## ZnSiN2 (zinc silicon nitride) in P41212, no. 92
DFT-r2SCAN results
ρ: 4.75 g/cm³
signed distance to the hull of all other phases (positive above): 46 meV/atom
atomization energy per atom: 4.85 eV/atom

## Tm3Bi13O24 in P1
DFT-r2SCAN results
ρ: 8.76 g/cm³
signed distance to the hull of all other phases (positive above): 14 meV/atom

## CrCuHfS4 in Imma, no. 74
DFT-r2SCAN results
ρ: 5.37 g/cm³
signed distance to the hull of all other phases (positive above): -24 meV/atom
atomization energy per atom: 4.91 eV/atom

## Al2N4SiZn in Pmc21, no. 26
DFT-r2SCAN results
ρ: 4.09 g/cm³
signed distance to the hull of all other phases (positive above): 7 meV/atom
atomization energy per atom: 5.36 eV/atom

## LiO6RuTe in P-31c, no. 163
DFT-r2SCAN results
ρ: 5.21 g/cm³
signed distance to the hull of all other phases (positive above): 12 meV/atom
atomization energy per atom: 4.27 eV/atom

## Be11Ga2Pd13 in Cmmm, no. 65
DFT-PBEsol results
ρ: 8.99 g/cm³
D(E_F): 0.39 per eV per atom

## Ag20Bi3F32Rh in I-42m, no. 121
DFT-r2SCAN results
ρ: 7.12 g/cm³
signed distance to the hull of all other phases (positive above): 43 meV/atom
atomization energy per atom: 3.23 eV/atom

## Nb5Te4 in I4/m
DFT-r2SCAN results
ρ: 8.11 g/cm³
signed distance to the hull of all other phases (positive above): 17 meV/atom
atomization energy per atom: 5.03 eV/atom
D(E_F): 0.57 per eV per atom

## LaCu16Hg7AlSi7Te32 in P-42m
HSEsol results
ρ: 6.39 g/cm³
signed distance to the hull of all other phases (positive above): 50 meV/atom

## F2O4SbTa in P-1, no. 2
DFT-r2SCAN results
ρ: 6.11 g/cm³
signed distance to the hull of all other phases (positive above): 18 meV/atom
atomization energy per atom: 5.45 eV/atom

## Be12Cd3PoTe14 in Imm2, no. 44
DFT-r2SCAN results
ρ: 5.41 g/cm³
signed distance to the hull of all other phases (positive above): 42 meV/atom
atomization energy per atom: 3.19 eV/atom

## AgMg26Se26At in F-43m
HSEsol results
ρ: 3.51 g/cm³
signed distance to the hull of all other phases (positive above): 54 meV/atom